First-principles data

K4ThO4 (C2/m, no. 12), neutral Th(K) center (4-fold site), 27-atom simulation cell, with respect to the elemental phases; BEEF-vdW (remark: doubtful: it includes the strain energy of another functional's geometry); formation energy -2.87 eV
NiAuSn4 (P4/mmm), neutral Sn-on-Au antisite, 24-atom cell, from the pure elements; vdW-DF-C09 (remark: doubtful: it includes the strain energy of another functional's geometry); formation energy 0.98 eV
Ti4GaGe7 (C2, no. 5), neutral Ga(Ge) center (site 5 of 5), 48-atom simulation cell, with respect to the elemental phases; GAM (remark: doubtful: it includes the strain energy of another functional's geometry); formation energy -0.20 eV
Cs2TaBr6 (Fm-3m), neutral Ta vacancy, 36-atom cell, from the pure elements; MACE-MPA-0 (machine-learned potential); formation energy 3.54 eV
La2Ag4ZnAl3 (C222, no. 21), neutral La(Al) center (5-fold site), 30-atom simulation cell, with respect to the elemental phases; PET-MAD-S 1.6 (machine-learned potential); formation energy 1.69 eV
TaW2CrN4 (P1), neutral W vacancy (site 2 of 2), 32-atom cell, from the pure elements; AM05 (remark: doubtful: it includes the strain energy of another functional's geometry); formation energy -0.35 eV
YAuIn (P31m), neutral Y vacancy, 27-atom cell, from the pure elements; r2SCAN+SOC (remark: doubtful: it includes the strain energy of another functional's geometry); formation energy 3.23 eV
Ga6Al2N5P3 (Cm), neutral Cu interstitial, 32-atom cell, from the pure elements; PET-OMat-S (machine-learned potential); formation energy 2.01 eV
La4Cu3S4O4 (Fmm2, no. 42), neutral v(Cu) center (site 2 of 2), 30-atom simulation cell, with respect to the elemental phases; SOGGA (remark: doubtful: it includes the strain energy of another functional's geometry); formation energy 1.18 eV
Y3GeTe2 (P-3m1, no. 164), neutral B(i) center, 24-atom simulation cell, with respect to the elemental phases; r2SCAN meta-GGA; formation energy 2.81 eV
YCuO3 (Pnma), neutral O vacancy (next to 1 Cu), 40-atom cell, from the pure elements; SevenNet-l3i5 (machine-learned potential); formation energy 1.45 eV
In3AlN2P2 (Pmm2), neutral In vacancy (site 2 of 2), 32-atom cell, from the pure elements; DFT (PBEsol); formation energy 3.87 eV